{"formula": "In5As2Sb3", "sg": "Cm, #8", "case": "neutral interstitial O, 30-atom cell, from the pure elements", "xc": "DFT-LDA", "remark": "doubtful: it includes the strain energy of another functional's geometry", "E_form [eV]": -1.22}
{"formula": "barium rhodium bismuth oxide (BaRhBiO6)", "sg": "P312, #149", "case": "neutral O vacancy, 27-atom cell, from the pure elements", "xc": "r2SCAN meta-GGA", "E_form [eV]": 1.44}
{"formula": "gallium aluminum nitride (Ga3AlN4)", "sg": "Fmm2, #42", "case": "neutral N vacancy (site 1 of 4), 32-atom cell, from the pure elements", "xc": "HSE06 hybrid DFT", "E_form [eV]": 4.51}
{"formula": "Sn7Ge7Si2", "sg": "P3m1", "case": "neutral Ge vacancy (site 3 of 7), 48-atom cell, from the pure elements", "xc": "DFT-LDA", "remark": "doubtful: it includes the strain energy of another functional's geometry", "E_form [eV]": 2.00}
{"formula": "C3Se2Cl4", "sg": "P2_1/m, #11", "case": "neutral antisite Cl on the Se sublattice, 36-atom cell, from the pure elements", "xc": "MACE-MPA-0+D3(BJ) (machine-learned potential)", "remark": "doubtful: it relaxed to a cell whose proportions differ from the given one's by over 8%", "E_form [eV]": -0.14}
{"formula": "magnesium pyrovanadate (Mg2V2O7)", "sg": "C2/c, #15", "case": "neutral vanadium vacancy, 44-atom cell, from the pure elements", "xc": "r2SCAN meta-GGA", "E_form [eV]": 12.58}
{"formula": "hafnium titanate (HfTiO4)", "sg": "Pnc2, #30", "case": "neutral Ti vacancy, 24-atom cell, from the pure elements", "xc": "r2SCAN meta-GGA", "E_form [eV]": 16.62}
{"formula": "Sr2In2Al", "sg": "C2/m", "case": "neutral Sr interstitial, 30-atom cell, from the pure elements", "xc": "r2SCAN meta-GGA", "E_form [eV]": 1.43}
{"formula": "copper manganese selenide (CuMn2Se4)", "sg": "Fd-3m, #227", "case": "neutral antisite Mn on the Cu sublattice, 28-atom cell, from the pure elements", "xc": "GAM", "remark": "doubtful: it includes the strain energy of another functional's geometry", "E_form [eV]": -0.58}
{"formula": "Ge2Si3C2", "sg": "Cm, #8", "case": "neutral C vacancy (site 2 of 4), 42-atom cell, from the pure elements", "xc": "HSE06 hybrid DFT", "remark": "doubtful: it includes the strain energy of another functional's geometry", "E_form [eV]": -0.24}
{"formula": "USiS", "sg": "P4/nmm, #129", "case": "neutral interstitial H, 24-atom cell, from the pure elements", "xc": "HSE06 hybrid DFT", "remark": "doubtful: it includes the strain energy of another functional's geometry", "E_form [eV]": 0.12}
{"formula": "V6PtAl intermetallic", "sg": "Pm-3, #200", "case": "neutral interstitial C, 32-atom cell, from the pure elements", "xc": "HSE06 hybrid DFT", "remark": "doubtful: it includes the strain energy of another functional's geometry", "E_form [eV]": 0.90}